Simulation summary

- tetragonal Ba1 Cd3 P8 Sn4 (#81): r²SCAN, over all directions conduction-band effective mass 0.10 m₀
- orthorhombic ordered Ge0.5Si0.5 (#62): HSE06 with spin-orbit coupling where it matters, over all directions conduction-band effective mass 0.25 m₀
- 2H-tungsten disulphide: HSE06 with spin-orbit coupling where it matters, over all directions conduction-band effective mass 0.54 m₀
- CuAlSi2P4 (I-4): HSE06 with spin-orbit coupling where it matters, over all directions conduction-band effective mass 0.38 m₀
- trigonal Ba1 Cd2 P2 (#164): r²SCAN, over all directions conduction-band effective mass 0.19 m₀
- monoclinic O5 Sb1 Ta1 (#9): r²SCAN, without spin-orbit coupling, over all directions conduction-band effective mass 0.71 m₀
- cubic ordered Mg0.125Zn0.875O (#216): r²SCAN, without spin-orbit coupling, over all directions conduction-band effective mass 0.23 m₀
- cubic lithium sulphide: r²SCAN, without spin-orbit coupling, over all directions conduction-band effective mass 0.40 m₀
- tetragonal lithium gallium oxide (#92): r2SCAN conduction-band effective mass 0.43 m₀
- Tl2NiMnO6 (P21/c): r²SCAN+U, without spin-orbit coupling, over all directions conduction-band effective mass 0.30 m₀
- trigonal Al4 P4 S1 Zn1 (#156): HSE06 with spin-orbit coupling where it matters, over all directions conduction-band effective mass 0.39 m₀
- Sr3PbS4 (I4/mmm): r²SCAN+rVV10 conduction-band effective mass 0.27 m₀